## ternary skutterudite Rh2Ge3Se3 (R-3), F on Se's site, site 18f at 0.02 0.19 0.33
HSE results
remark: further charges may be stable
transition level above valence band (+1/-1): 0.70 eV
transition level below conduction band (+1/-1): 0.27 eV

## SrBi2Ta2O9 (100) (Cmc21) with a NiSi2 (110) (Fm-3m) overlayer
r2SCAN+rVV10 results
interface dipole: 1.80 eV

## triclinic chromium diantimonide (P-1)
r²SCAN results
electrons per atom (filled shells, Cr 3d): 5.0
band centre from the Fermi level (filled shells, Cr 3d): -1.78 eV
electrons per atom (filled shells, Sb 5s): 1.7
band centre from the Fermi level (filled shells, Sb 5s): -9.26 eV
electrons per atom (filled shells, Sb 5p): 3.4
band centre from the Fermi level (filled shells, Sb 5p): -2.81 eV

## monoclinic Ni2FeTe2 (P21/m)
r2SCAN + SOC results
magnetic anisotropy constant: 0.97 MJ/m³
magnetic anisotropy energy: 0.55 meV per magnetic atom
magnetic anisotropy field: 6.4 T
magnetic hardness parameter: 2.89
bound on the energy product: 29 kJ/m³

## Re2SbO6 (C2/c)
r2SCAN + SOC results
remark: The undoped crystal's own electrons and holes change the coefficient by 10 μV/K or more up to 10²¹ per cm³ at 300 K, up to 10²¹ at 600 K and up to 10²¹ at 900 K, and the second set's often at heavier doping and lower temperature too. Those values, of which some even have their sign reversed, hang on the overlap, and on giving electrons and holes the same relaxation time. r2SCAN can close a real gap. HSE06 gives these bands no gap
undoped Seebeck coefficient (best conducting, 300 K): -5 μV/K
undoped Seebeck coefficient (best conducting, 900 K): -3 μV/K

## monoclinic SrCr(AsO4)2 (C2/m)
r2SCAN + SOC results
magnetic anisotropy constant: 0.098 MJ/m³
magnetic anisotropy energy: 0.098 meV per magnetic atom

## orthorhombic BaSeS (Cccm)
r2SCAN+rVV10 shifted to the HSE06 gap results
refractive index at long wavelengths: 2.80
refractive index at 589 nm: 4.14

## Sr2CuOsO6 (I4/m), 189Os Mössbauer spectrum
r²SCAN results
quadrupole coupling (Os): -7.73 mm/s
field gradient Vzz (Os): -10.9 ×10²¹ V/m²
field gradient's asymmetry (Os): 0.00

## orthorhombic Sc3Zr (Pmm2)
r²SCAN results
electrons outside the atoms per formula unit: 0.16

## monoclinic SrIrCl6 (C2/c)
r2SCAN+rVV10 results
sizes of spin moments (with spin-orbit coupling, Ir): 0.05 μB
net spin moment (with spin-orbit coupling): 0.11 μB per formula unit

## monoclinic AgMnF4 (P21/c)
r2SCAN + SOC results
magnetic anisotropy constant: 0.33 MJ/m³
magnetic anisotropy energy: 0.16 meV per magnetic atom
magnetic anisotropy field: 1.4 T
magnetic hardness parameter: 1.08
bound on the energy product: 71 kJ/m³

## pseudowollastonite-type barium metagermanate, antimony on the germanium site, 8f site at (0.12, 0.46, 0.25), most favorable growth conditions for the defect
r2SCAN with HSE06 band edges results
formation energy with Fermi level in mid gap: 1.16 eV

## tetragonal Na3NpF8 (I4/mmm)
r²SCAN results
nearest neighbours (Np–F): 2.18 Å
nearest neighbours (Na–F): 2.38 Å

## Ba5Ta4O15 (P-3m1), Cl on O's site, site 6i at 0.16 0.84 0.39, in the growth that favours it most
r2SCAN with HSE06 band edges results
remark: further charges may be stable
formation energy with Fermi level at valence band top (charge +1): -1.96 eV

## monoclinic CaCuRhO4 (C2/c)
r2SCAN+U results
states at Fermi level: 0.05 per eV per atom
unenhanced Sommerfeld coefficient: 0.91 mJ/(mol K²)

## rutile hafnium(IV) oxide, niobium on the hafnium site
r2SCAN with HSE06 band edges results
transition level above valence band (+1/0): 3.79 eV
transition level below conduction band (+1/0): 1.84 eV
transition level below conduction band (0/-1): 1.15 eV
transition level below conduction band (-1/-2): 0.58 eV

## FeAu4 (I4/mmm)
r2SCAN + SOC results
orbital moments (spins along c, Fe): 0.043 μB
orbital moments (spins along a, Fe): 0.009 μB

## hexagonal Dy3Co11B4 (P6/mmm)
r²SCAN results
plasma frequency: 2.70 eV
rms Fermi velocity: 2.69 ×10⁵ m/s
resistivity times mean free path: 21.2 ×10⁻¹⁶ Ω m²
lowest plasma frequency: 2.50 eV
highest plasma frequency: 3.07 eV
resistivity times mean free path along best axis: 20.5 ×10⁻¹⁶ Ω m²

## rhombohedral Zr2Pt3Au3 (R32), Mössbauer signal from 197Au nuclei
r²SCAN results
quadrupole splitting (Au): -2.85 mm/s
field gradient Vzz (Au): -24.4 ×10²¹ V/m²
field gradient's asymmetry (Au): 0.80

## monoclinic Ca8Au2Bi (C2/m), Mössbauer signal from 197Au nuclei
r²SCAN results
quadrupole splitting (Au): 1.15 mm/s
field gradient Vzz (Au): 10.2 ×10²¹ V/m²
field gradient's asymmetry (Au): 0.62

## trigonal BiInIrO6 (P-31c), Mössbauer signal from 193Ir nuclei
r²SCAN results
quadrupole splitting (Ir): 0.78 mm/s
field gradient Vzz (Ir): 4.96 ×10²¹ V/m²
field gradient's asymmetry (Ir): 0.32

## hexagonal Ba5P3 (P63/mcm)
r2SCAN+rVV10 results
distance to the next valence band of its spin: 0.00 eV

## Ba6AgP (P-31c)
r²SCAN results
mean Bader charge (Ba): 0.72 e
mean Bader charge (Ag): -1.92 e
mean Bader charge (P): -2.04 e

## monoclinic strontium gallate (P21), vanadium on the gallium site, Wyckoff position 2a (0.22, 0.67, 0.72)
r2SCAN with HSE06 band edges results
remark: further charges may be stable
transition level above valence band (+2/+1): 2.66 eV
transition level below conduction band (+2/+1): 2.15 eV
transition level above valence band (+1/0): 3.83 eV
transition level below conduction band (+1/0): 0.97 eV